| compound | space group | case | method | remark | result |
|---|---|---|---|---|---|
| Hf4GaGeC2 | P-6m2 | (11-20) surface, 8.2 Å film | HISS | - | DOS within ~0.2 eV of EF 0.474 states/eV per atom |
| rhombohedral AgCuNiSn | R-3m | (10-10) surface plane, t_film = 5.0 Å | HISS | - | DOS within ~0.2 eV of EF 0.411 states/eV per atom |
| O2Sb3Sr6 | - | film, in (101) orientation,, thickness ≈ 15 Å, indices referred to the ordered cell, S substituted for the outermost O | vdW-DF2 | - | DOS within ~0.2 eV of EF 0.530 states/eV per atom |
| tetragonal CaIrNiP2 | I-4m2 | (100) surface plane, t_film = 3.9 Å | optB88-vdW | - | DOS within ~0.2 eV of EF 0.666 states/eV per atom |
| Ta3Au2 | I4/mmm | - | PBEsol | - | DOS within ~0.2 eV of EF 0.605 states/eV per atom; arithmetic mean of the Voigt and Reuss shear moduli 77.65 GPa; Hill Young's modulus EH 208.1 GPa; elastic stiffness constant C11 276.9 GPa; elastic stiffness constant C12 208.6 GPa; elastic stiffness constant C13 165.5 GPa |
| rhombohedral CuGaLaNi | R3m | (11-20) surface plane, t_film = 8.4 Å | r²SCAN+rVV10 | - | DOS within ~0.2 eV of EF 0.727 states/eV per atom |
| trigonal CN2Nb6 | P-31m | (10-10) surface plane, t_film = 13.8 Å | PBEsol | - | DOS within ~0.2 eV of EF 0.609 states/eV per atom |
| orthorhombic Bi2Pd5Sr | Immm | (001) surface plane, t_film = 5.7 Å | r²SCAN+SOC | - | DOS within ~0.2 eV of EF 0.632 states/eV per atom |
| hexagonal GeN2SiV4 | P-6m2 | (11-20) surface plane, t_film = 5.9 Å | HSE12s | - | DOS within ~0.2 eV of EF 0.514 states/eV per atom |
| orthorhombic RuTi2 | Cmcm | (010) surface plane, t_film = 19.8 Å | vdW-DF-cx | - | DOS within ~0.2 eV of EF 1.010 states/eV per atom |
| tetragonal Ag2InY3 | P4/mmm | - | PBEsol | - | DOS within ~0.2 eV of EF 0.743 states/eV per atom; arithmetic mean of the Voigt and Reuss shear moduli 29.35 GPa; Hill Young's modulus EH 77.44 GPa; elastic stiffness constant C11 93.56 GPa; elastic stiffness constant C12 57.52 GPa; elastic stiffness constant C13 60.77 GPa |
| rhombohedral AsSn2Te | R-3m | - | OFR2 | - | DOS within ~0.2 eV of EF 0.579 states/eV per atom; mean carrier speed at the Fermi energy 6.817 10⁵ m/s |
| rhombohedral Al4CuNi2 | R-3m | - | r2SCAN | - | DOS within ~0.2 eV of EF 0.336 states/eV per atom |
| Ca2Pd3Sc | - | film, in (101) orientation,, thickness ≈ 10 Å, indices referred to the ordered cell, Sr substituted for the outermost Ca | r2SCAN | - | DOS within ~0.2 eV of EF 0.582 states/eV per atom |
| Al5NiRh2Ru2 | - | film, in (110) orientation,, roughly 8 angstroms thick | PBEsol | - | DOS within ~0.2 eV of EF 0.535 states/eV per atom |
| YScPt2 | Fm-3m | (110) surface, 7.1 Å film | HSEsol | - | DOS within ~0.2 eV of EF 0.546 states/eV per atom |
| tetragonal AgPd2Ti2 | P4/mbm | (100) surface plane, t_film = 3.7 Å | r²SCAN+D3(BJ)-ATM | - | DOS within ~0.2 eV of EF 1.308 states/eV per atom |
| orthorhombic AsBaF | Cmcm | (100) surface plane, t_film = 8.9 Å | PBEsol | doubtful | DOS within ~0.2 eV of EF 0.271 states/eV per atom |
| cubic MnNbRuTi | F-43m | (110) surface plane, t_film = 4.3 Å | r2SCAN | doubtful | DOS within ~0.2 eV of EF 0.964 states/eV per atom; spin polarization near EF -18.75 %; maximum local spin moment 3.720 μB |
| tetragonal BiO2Zr2 | I4/mmm | - | PBEsol | - | DOS within ~0.2 eV of EF 0.303 states/eV per atom |
| cubic Co2CuNb | Fm-3m | (110) surface plane, t_film = 8.2 Å | vdW-DF2 | - | DOS within ~0.2 eV of EF 0.767 states/eV per atom |
| monoclinic FeSc5 | C2/m | (100) surface plane, t_film = 15.3 Å | HSE06 | - | DOS within ~0.2 eV of EF 0.727 states/eV per atom |
| tetragonal AlAu4 | I4/m | (101) surface plane, t_film = 11.6 Å | r²SCAN+SOC | - | DOS within ~0.2 eV of EF 0.297 states/eV per atom |
| tetragonal PdRh5 | P4/mmm | (101) surface plane, t_film = 10.4 Å | PBEsol | - | DOS within ~0.2 eV of EF 1.545 states/eV per atom |
| hexagonal As2Ti6Zn | P-62m | (10-10) surface plane, t_film = 5.9 Å | r²SCAN+D3(BJ) | - | DOS within ~0.2 eV of EF 1.821 states/eV per atom |
| Pt2Pd | I4/mmm | - | HSE06 | - | DOS within ~0.2 eV of EF 1.227 states/eV per atom; mean carrier speed at the Fermi energy 4.514 10⁵ m/s |
| ScZrN2 | P4/mmm | (110) surface, 9.0 Å film | PBEsol | - | DOS within ~0.2 eV of EF 0.191 states/eV per atom |
| Ru2RhNi2Al5 | P4mm | (110) surface, 4.2 Å film | r2SCAN | - | DOS within ~0.2 eV of EF 0.667 states/eV per atom |
| monoclinic Fe5O8 | C2/m | (100) surface plane, t_film = 4.8 Å | r2SCAN | doubtful | DOS within ~0.2 eV of EF 0.165 states/eV per atom |
| Fe2MnNi2Pd | - | film, in (110) orientation,, thickness ≈ 7 Å, indices referred to the ordered cell | r2SCAN | - | DOS within ~0.2 eV of EF 0.624 states/eV per atom; spin polarization near EF -50.55 %; maximum local spin moment 4.144 μB |
| Au3Cu2 | - | film, in (001) orientation,, thickness ≈ 13 Å, indexed as {111} in the underlying tetragonal cell, Pd substituted for the outermost Au | r2SCAN | - | DOS within ~0.2 eV of EF 0.287 states/eV per atom |
| monoclinic S4Se2Sn2Ta | C2/m | nanosheet, 2L | LDA | - | DOS within ~0.2 eV of EF 0.208 states/eV per atom |